- an extra In atom in amorphous LaAlO3, Fermi level at mid-gap: r2SCAN meta-GGA (remark: not checked against measurements; a learned potential made the glass) thermodynamically stable charge state 3 e
- Si [Fd3̄m], Re on Si's site at the Frank partial of interstitial type, Burgers vector 1/3⟨111⟩, line along ⟨110⟩, fault plane (111), core structure: 5/7 ring, with every atom fourfold, one defect per 15.4 Å of line: HSE06 on r2SCAN geometries (remark: not checked against measurements) stable q (core site, E_F − E_V = E_g/2) -1 e, equilibrium charge state q in the bulk for E_F = E_VBM + E_g/2 -1 e, charge transition level ε(+1/0) at the dislocation core, relative to the bulk VBM 0.24 eV, charge transition level ε(0/-1) at the dislocation core, relative to the bulk VBM 0.43 eV, (0/-1) transition level above the bulk valence band maximum for the defect in bulk material 0.48 eV
- excess Bi atom dissolved in porous OSG (SiCOH) at two methyl groups per three Si, midgap Fermi level: r2SCAN+rVV10 on r2SCAN geometries (remark: not checked against measurements; the glass is a bond-switching model) thermodynamically stable charge state 0.00 e
- an extra Ni atom in amorphous AlN, Fermi level at mid-gap: HSE06 on r2SCAN geometries (remark: not checked against measurements; a learned potential made the glass) thermodynamically stable charge state 1 e
- single Fe atom inserted into an amorphous SiN:H network with 20 at.% H, midgap Fermi level: r2SCAN meta-GGA (remark: not checked against measurements; the glass is a bond-switching model; no lower charge was tried; the guest binds to a flaw of the glass in some cells) thermodynamically stable charge state 0.00 e
- an extra Rh atom in amorphous AlN, Fermi level at mid-gap: r2SCAN meta-GGA (remark: not checked against measurements; a learned potential made the glass; no lower charge was tried) thermodynamically stable charge state -1 e
- SiC [F-43m], O on C's site at the perfect screw dislocation, Burgers vector 1/2⟨110⟩, line along ⟨110⟩, core structure: glide set, reconstructed with a double period, one defect per 12.3 Å of line: HSE06 on r2SCAN geometries (remark: not checked against measurements) stable q (core site, E_F − E_V = E_g/2) 2 e, equilibrium charge state q in the bulk for E_F = E_VBM + E_g/2 2 e, charge transition level ε(+2/+1) at the dislocation core, relative to the bulk VBM 1.12 eV, charge transition level ε(+1/0) at the dislocation core, relative to the bulk VBM 1.58 eV, (+2/+1) transition level above the bulk valence band maximum for the defect in bulk material 1.88 eV, (+1/0) transition level above the bulk valence band maximum for the defect in bulk material 2.18 eV
- Fe atom inserted into amorphous Si₃N₄, midgap Fermi level: DD-PBE0 on r2SCAN geometries (remark: not checked against measurements; a learned potential made the glass; the guest binds to a flaw of the glass in some cells) thermodynamically stable charge state 1 e
- InP [F4̄3m], interstitial H at the In core of the 30° Shockley partial, Burgers vector 1/6⟨112⟩, line along ⟨110⟩, glide plane (111), core structure: glide set, with its core atoms paired along the line, one defect per 16.7 Å of line: HSE06 on r2SCAN geometries (remark: not checked against measurements) stable q (core site, E_F 65% of the way from VBM to CBM) 1 e, thermodynamically stable defect charge state in bulk, E_F at 65% of the band gap above the VBM 1 e, (+1/-1) transition level above the bulk valence band maximum for the defect in bulk material 1.33 eV
- GaAs [F4̄3m], Ge on Ga's site at the As core of the perfect 60° dislocation, Burgers vector 1/2⟨110⟩, line along ⟨110⟩, glide plane (111), core structure: glide set, with a 5/7 ring and a single period, one defect per 16.0 Å of line: HSE06 on r2SCAN geometries (remark: not checked against measurements) stable q (core site, E_F − E_V = E_g/2) 1 e, equilibrium charge state q in the bulk for E_F = E_VBM + E_g/2 1 e
- Ga atom inserted into amorphous La₂O₃, midgap Fermi level: PBEsol on r2SCAN geometries (remark: not checked against measurements; a learned potential made the glass; this method may prefer other sites) thermodynamically stable charge state 3 e
- tin interstitial in hydrogenated SiCN glass, 21 at.% hydrogen, midgap Fermi level: r2SCAN meta-GGA (remark: not checked against measurements; the glass is a bond-switching model; no lower charge was tried; the guest binds to a flaw of the glass in some cells) thermodynamically stable charge state 0.00 e
- an extra Ni atom in densified amorphous SiO2, Fermi level at mid-gap: r2SCAN meta-GGA (remark: not checked against measurements; the glass is a bond-switching model) thermodynamically stable charge state 1 e
- AlP [F4̄3m], interstitial Zn at the Al core of the 30° Shockley partial, Burgers vector 1/6⟨112⟩, line along ⟨110⟩, glide plane (111), core structure: glide set, with its core atoms paired along the line, one defect per 15.5 Å of line: HSE06 on r2SCAN geometries (remark: not checked against measurements) stable q (core site, E_F 55% of the way from VBM to CBM) 2 e, thermodynamically stable defect charge state in bulk, E_F at 55% of the band gap above the VBM 2 e, (+2/0) transition level above the bulk valence band maximum for the defect in bulk material 1.78 eV
- Na atom inserted into amorphous HfAl₂O₅, midgap Fermi level: r2SCAN+rVV10 on r2SCAN geometries (remark: not checked against measurements; a learned potential made the glass) thermodynamically stable charge state 1 e
- GaP [F4̄3m], In on Ga's site at the Ga core of the 30° Shockley partial, Burgers vector 1/6⟨112⟩, line along ⟨110⟩, glide plane (111), core structure: glide set, with its core atoms paired along the line, one defect per 15.4 Å of line: HSE06 on r2SCAN geometries (remark: not checked against measurements) stable q (core site, E_F − E_V = E_g/2) 0.00 e, equilibrium charge state q in the bulk for E_F = E_VBM + E_g/2 0.00 e
- Ge [Fd-3m], Ag on Ge's site at the 30° Shockley partial, Burgers vector 1/6⟨112⟩, line along ⟨110⟩, glide plane (111), core structure: glide set, with its core atoms paired along the line, one defect per 16.1 Å of line: HSE06 on r2SCAN geometries (remark: not checked against measurements; an electronic state is unsure) stable q (core site, E_F − E_V = E_g/2) -1 e, equilibrium charge state q in the bulk for E_F = E_VBM + E_g/2 -1 e, (+1/0) transition level above the bulk valence band maximum for the defect in bulk material 0.10 eV, (0/-1) transition level above the bulk valence band maximum for the defect in bulk material 0.21 eV, (-1/-2) transition level above the bulk valence band maximum for the defect in bulk material 0.53 eV, (-2/-3) transition level above the bulk valence band maximum for the defect in bulk material 0.71 eV
- AlN [P63mc], V on Al's site at the threading mixed (a+c) dislocation, Burgers vector 1/3⟨11-23⟩, line along [0001], glide plane (1-100), lowest core structure found, one defect per 10.0 Å of line: HSE06 on r2SCAN geometries (remark: not checked against measurements) stable q (core site, E_F − E_V = E_g/2) 0.00 e, equilibrium charge state q in the bulk for E_F = E_VBM + E_g/2 0.00 e, charge transition level ε(+2/+1) at the dislocation core, relative to the bulk VBM 2.07 eV, charge transition level ε(+1/0) at the dislocation core, relative to the bulk VBM 2.50 eV, charge transition level ε(0/-1) at the dislocation core, relative to the bulk VBM 3.50 eV, (+2/+1) transition level above the bulk valence band maximum for the defect in bulk material 1.32 eV
- BAs [F4̄3m], Fe on B's site at the B core of the 90° Shockley partial, Burgers vector 1/6⟨112⟩, line along ⟨110⟩, glide plane (111), core structure: glide set, with the double-period reconstruction, one defect per 13.5 Å of line: HSE06 on r2SCAN geometries (remark: not checked against measurements) stable q (core site, E_F − E_V = E_g/2) 0.00 e, equilibrium charge state q in the bulk for E_F = E_VBM + E_g/2 -1 e, charge transition level ε(+1/0) at the dislocation core, relative to the bulk VBM 0.44 eV, (0/-1) transition level above the bulk valence band maximum for the defect in bulk material 0.58 eV
- GaN [P6₃mc], Sc on Ga's site at the threading edge (a-type) dislocation, Burgers vector 1/3⟨11-20⟩, line along [0001], glide plane (1-100), core structure: 5/7 ring, one defect per 10.4 Å of line: HSE06 on r2SCAN geometries (remark: not checked against measurements) stable q (core site, E_F 51% of the way from VBM to CBM) 0.00 e, thermodynamically stable defect charge state in bulk, E_F at 51% of the band gap above the VBM 0.00 e, charge transition level ε(0/-1) at the dislocation core, relative to the bulk VBM 2.57 eV, charge transition level ε(-1/-2) at the dislocation core, relative to the bulk VBM 2.76 eV
- titanium interstitial in hydrogenated SiCN glass, 39 at.% hydrogen, midgap Fermi level: HSE06 on r2SCAN geometries (remark: not checked against measurements; the glass is a bond-switching model; no lower charge was tried) thermodynamically stable charge state 1 e
- an extra Y atom in hydrogenated amorphous silicon carbonitride (SiCN:H) with 21% H, Fermi level at mid-gap: r2SCAN+rVV10 on r2SCAN geometries (remark: not checked against measurements; the glass is a bond-switching model; the guest binds to a flaw of the glass in some cells) thermodynamically stable charge state 1 e
- single W atom inserted into an amorphous SiN:H network with 20 at.% H, midgap Fermi level: r2SCAN meta-GGA (remark: not checked against measurements; the glass is a bond-switching model; no lower charge was tried) thermodynamically stable charge state 0.00 e
- Ni atom inserted into amorphous GeO₂, midgap Fermi level: r2SCAN+rVV10 on r2SCAN geometries (remark: not checked against measurements; a learned potential made the glass) thermodynamically stable charge state 2 e